Calculated properties

Q: What does PBE+D3(BJ) give for a two-dimensional (2D) nanosheet of ordered SnS1.5Se0.5 [Pm, No. 6] (4 layers)?
A: The mean distance to the nearest neighbour is 2.608 Å, the height between the outermost atoms is 20.81 Å and the mean spacing of the layers is 5.935 Å.

Task: estimate the DFT (PBE) result for the (11-20) surface of ordered PbS0.5Se0.5 [R-3m, No. 166] (6.5 Å film).
Answer: mean distance to the nearest neighbour 2.920 Å, distance between the film's outermost nuclei 4.287 Å and shortest distance between two atoms 2.872 Å

Task: estimate the rev-vdW-DF2 result for a sheet of C [R-3m] (3 layers).
Answer: mean distance to the nearest neighbour 1.423 Å, height between the outermost atoms 6.866 Å and mean spacing of the layers 3.433 Å

Q: What does DFT (PBEsol) give for the (110) surface of zinc-blende CdS [F-43m] (14.4 Å film)?
A: The mean distance to the nearest neighbour is 2.488 Å, the distance between the film's outermost nuclei is 12.67 Å and the shortest distance between two atoms is 2.445 Å.

Task: estimate the PBE+D3(BJ) result for a sheet of ReSTe [R3m] (2 layers).
Answer: mean distance to the nearest neighbour 2.506 Å, height between the outermost atoms 10.31 Å and mean spacing of the layers 6.755 Å

Q: What does DFT (PBE) give for the (001) surface of cobalt nickel silicide (CoNi2Si6) [Immm, No. 71] (17.1 Å film)?
A: The mean distance to the nearest neighbour is 2.316 Å, the distance between the film's outermost nuclei is 15.27 Å and the shortest distance between two atoms is 2.262 Å.

Task: estimate the DFT (PBE) result for the (100) surface of Ni-Ag-In compound NiAgIn4 [I422, No. 97] (13.6 Å film).
Answer: mean distance to the nearest neighbour 2.734 Å, distance between the film's outermost nuclei 12.55 Å and shortest distance between two atoms 2.622 Å

Task: estimate the DFT (PBE) result for the (11-20) surface of platinum palladium silicide (PtPdSi4) [R-3m, No. 166] (8.7 Å film).
Answer: mean distance to the nearest neighbour 2.504 Å, distance between the film's outermost nuclei 6.549 Å and shortest distance between two atoms 2.458 Å

Q: What does rev-vdW-DF2 give for a two-dimensional (2D) nanosheet of SnBiSbTe4 [R3m, No. 160] (2 layers)?
A: The mean distance to the nearest neighbour is 3.060 Å, the height between the outermost atoms is 25.49 Å and the mean spacing of the layers is 14.12 Å.

Q: What does DFT (PBE) give for the (010) surface of orthorhombic MgSiN2 (13.0 Å film)?
A: The mean distance to the nearest neighbour is 1.808 Å, the distance between the film's outermost nuclei is 11.75 Å and the shortest distance between two atoms is 1.647 Å.

Q: What does DFT (PBEsol) give for the (110) surface of Ti-Ru-Al compound Ti2RuAl [P4/mmm, No. 123] (6.6 Å film)?
A: The mean distance to the nearest neighbour is 2.611 Å, the distance between the film's outermost nuclei is 4.726 Å and the shortest distance between two atoms is 2.528 Å.

Task: estimate the DFT (PBEsol) result for the (11-20) surface of PtSeTe [P3m1, No. 156] (5.9 Å film).
Answer: mean distance to the nearest neighbour 2.510 Å, distance between the film's outermost nuclei 3.737 Å and shortest distance between two atoms 2.427 Å